formula	symmetry	case	method	remark	result
step SiH2Cl2* → SiH2Cl* + Cl* on Si-precovered CsCl-type RuSi(110) (Ru/Si termination, 14.4 Si nm⁻²)	-	lateral cell area: 0.97 nm²	rev-vdW-DF2	not checked against measurements; the surface itself rearranges	ΔE_rxn (species adsorbed separately) -0.46 eV
(0001) face of 4H-SiC with each surface silicon capped by a single OH group	-	band of the rock of CH3 bonded to Si (mixed with the antisymmetric Si-C stretch of CH3 bonded to Si; Si-C stretch of CH3 bonded to Si; the 3rd highest in wavenumber of 3 such; 2 modes per cell) at the reacting site after the step O-H* + SiMe3(NMe2) → O-SiMe3* + HNMe2, A_cell = 1.0 nm²	GGA-PBEsol	not checked against measurements; an idealized termination; the product may have lower forms	infrared intensity per cell for polarization perpendicular to the surface 0.3 km/mol
beta-Ga2O3	-	(Fe_Ga–Li_Ga) defect complex, charge -1, spin 2, on the Ga site with 4 O at a mean 1.84 Å and the Ga site with 6 O at a mean 2.00 Å, about C1 symmetry, nucleus: O with 3 Ga at 1.88 to 2.09 Å and 1 Fe at 2.01 Å, 2.01 Å from the atom with the most spin	DD-PBE0 on HSE06 geometries	-	¹⁷O isotropic hyperfine coupling constant -9.61 MHz; electron–nuclear dipolar coupling constant T for ¹⁷O (A∥ = A_iso + 2T) -2.04 MHz; ¹⁷O CQ -2.09 MHz; N↑ − N↓ in the atom's Voronoi cell 0.042 electrons
the reaction RuF5* → RuF4* + F* on Ru(0001) precovered with 5.9 CH3 per nm²	-	1.02 nm² cell	harmonic transition-state theory on r2SCAN+rVV10//rev-vdW-DF2	the same calculation in rev-vdW-DF2 missed its lab check on clean surfaces' barriers; may be too fast, as any rise to the separated fragments isn't counted	log10 of the rate constant of the forward reaction in s⁻¹ at 200 °C 4.2; log10 of the rate constant of the forward reaction in s⁻¹ at 300 °C 5.8; log10 of the rate constant of the forward reaction in s⁻¹ at 400 °C 6.9; log10 of the reactive uptake coefficient at 300 °C, excluding site blocking by the layer 0.0
α-cristobalite SiO2(101) with 4.9 single silanols per nm²	-	band of the antisymmetric C-H stretch of CH3 bonded to In (4 modes per cell) at the reacting site after the step O-SiMe3* + InMe3 → O-InMe2* + SiMe4 (earlier: SiMe3(NMe2) binds at O-H and loses NMe2 as HNMe2), 1.6 nm² cell	GGA-PBEsol	not checked against measurements; another conformer than in r2SCAN+rVV10; the product may have lower forms; rough, from few k-points	infrared band strength per cell, summed over the two in-plane axes 4.7 km/mol
a shorted capacitor of wurtzite Al0.67Sc0.33N (0001) between W(110) electrodes	-	8 cation planes thick, ordered alloy with zigzag chains of the rarer cation, bcc W strained to fit the film, abrupt single-domain model, with 2/3 N added for each outermost cation at its top interface, polarized toward the top interface	TASK on r2SCAN+rVV10 geometries	the same calculation in HSE06 missed its lab check	n-type SBH (polarization away from the interface) 1.26 eV; electron injection barrier at the electrode to which the polarization points 2.45 eV; depth of the valence-band maximum below the electrode Fermi level (P away from the interface) 2.74 eV; p-type SBH (polarization into the interface) 1.55 eV
gaseous C6H6	-	name: benzene	G0W0@ωB97X-D3(BJ)//ωB97X-D3(BJ)	not checked against measurements	binding energy of the occupied level numbered 9 from the HOMO, degenerate sets counted once 23.6 eV; binding energy of the occupied level numbered 10 from the HOMO, degenerate sets counted once 26.5 eV
C	Fd-3m	Mg on C's site next to interstitial H, charge 0, spin 1/2, about Cs symmetry	r2SCAN on HSE06 geometries	-	total spin population on the C atoms 0.94 electrons; total spin population on the H atoms 0.01 electrons; total spin population on the Mg atoms 0.05 electrons
amorphous In-Zn oxide (In:Zn = 1:3)	-	Zn atom (bonded to 4 O at 1.88 to 1.96 Å), defect-free, quenched sample 6	HSE06 on r2SCAN geometries	such values missed their lab check; a learned potential made the glass; the sign means little, as η is near 1	⁶⁷Zn quadrupole coupling constant (C_Q) -15.3 MHz
Sc diffusion along the coincidence interface of Rh(111) with Al-terminated α-Al2O3(0001)	-	matched at 3:1 surface cells, rotated by 30°, Al2O3 strained by -2.2% and -2.2%	r²SCAN	this method missed its lab check; an idealized interface; the cell's two interfaces act on each other across the thin layer	energy penalty for substitutional occupancy by Sc relative to its most stable state there 0.00 eV; energy of the Sc–vacancy pair on the Rh lattice sites above the Sc ground-state configuration there 0.54 eV
gaseous BMe2(hfac)⁺	-	doublet, cation of: (hexafluoroacetylacetonato)dimethylborane	ωB97X-D3(BJ)	-	zero-point energy 3.975 eV
hydroxylated (0001) surface of hexagonal La2O3 with 10.0 OH groups per nm²	-	surface O atom (bonded to 2 La, and to Hf of the adsorbate; 0.2 Å below the adsorbate-free surface's top heavy atom) beside the adsorbed product of the step O-H* + Hf(NEtMe)4 → O-Hf(NEtMe)3* + HNEtMe, adsorption density 0.83 nm⁻²	HSE06 ΔSCF on r2SCAN+rVV10 geometries	its lab check passed, but had no case like this; one of several forms of this termination; the surface is metastable, as it has a lower form; the substrate's O line converged slowly; the product may have lower forms; a little less sure, as it converged slowly	EB(O 1s) − EB(substrate O 1s) 0.66 eV
amorphous InGaZnO4 with 6.9 OH per nm²	-	band of the bend of OH bonded to two Zn (mixed with the bend of OH bonded to Ga and In; the lower in wavenumber of 2 such; one mode per cell) at the reacting site after the step O-H* + O-WF5* → (O)2WF4* + HF (earlier: WF6 binds at O-H and loses F as HF), 1.2 nm² cell	r2SCAN+rVV10	one small patch, and a learned potential made the glass; the product may have lower forms	participation of the named motion in the band 71 %
Si30C10O55H30 supercell representing OSG (SiCOH) with 1 terminal methyl per 3 Si	-	reaction Si-CH3 + H2S → Si-SH + CH4 of one molecule with one Si-CH3 bond, at one 1.84 Å bond picked for a low product, with the attacked Si bonded to 3 O and 1 C, and the leaving C to 3 H and 1 Si at angles of 110°, 111° and 112° to the bond, in the product	r2SCAN+rVV10	the glass is a bond-switching model	Bader charge on Si at the site of attack 3.14 e; Bader charge of the molecule-derived S -0.71 e
hydroxylated monoclinic HfO2 (-111) facet with 2.3 terminal OH and 2.3 μ-OH groups per nm²	-	Hf atom (in C16H41HfN4; bonded to 4 N, and to O of the surface) of reacted Hf(NEt2)4 (turned into C16H41HfN4 (with H from the slab, on O)), adsorption density 0.57 nm⁻²	r2SCAN ΔSCF on r2SCAN+rVV10 geometries	its lab check passed, but had no case like this; other products may be lower; less sure for a transition metal in a compound	EB(Hf 4f7/2) − EB(substrate Hf 4f7/2) -1.23 eV; Hf 4f7/2 BE shift from the substrate line (initial-state part only) -1.18 eV; screening component of the substrate-referenced hafnium 4f7/2 binding-energy shift -0.05 eV
wurtzite AlN	P63mc	Mg on Al's site next to Zr on Al's site, in its lowest form at each charge	DD-r2SCAN	not checked against measurements	lowest eigenvalue of the elastic dipole tensor in charge state +1, with the Fermi level at the VBM (positive for lattice expansion) 16.9 eV; middle principal elastic dipole moment at charge +1, Fermi level at VBM (sign convention: positive expands the crystal) 19.8 eV; highest elastic dipole principal value for the defect with charge +1, Fermi level at the top of the valence band (expansion positive) 20.0 eV